Ca8Cu2O9 (C2/m) by DFT-r2SCAN -> net spin moment 0.00 Bohr magnetons per atom
CsTa6Si6N15F (P-6) by DFT-r2SCAN -> volumetric mass density 7.15 g/cm^3, energy above the convex hull of competing phases 93 meV per atom, E_coh per atom 6.46 eV/atom, D(E_F) 0.23 per eV per atom
MoSeS (P3m1), neutral Mo vacancy defect, in the molybdenum-rich limit by r²SCAN+rVV10 -> E_f 5.71 eV
Y2ScTiGe2 (Cmcm) by DFT-r2SCAN -> B_0 82 GPa
Hf16Ta4TlC16Sb8 (C2/m) by r²SCAN+rVV10 -> elongation ratio of the Wulff shape 1.01, flatness of the Wulff construction 7.65, dominant facet family's share of the equilibrium crystal shape (ECS) area 79 %, average surface energy of the equilibrium crystal shape 0.45 J/m^2, E_f of a 5 nm nanoparticle -0.730 eV/atom, particle sphericity from the Wulff construction 0.49
Pb2Sb3O9Br (P-3) by r²SCAN+rVV10 -> E_f -1.52 eV/atom
CaY6ThC10 (Pm) by DFT-PBEsol -> E_f -0.30 eV/atom
K2ZrSnTe4 (Pbcm) by r²SCAN+rVV10 -> net spin moment 0.00 Bohr magnetons per atom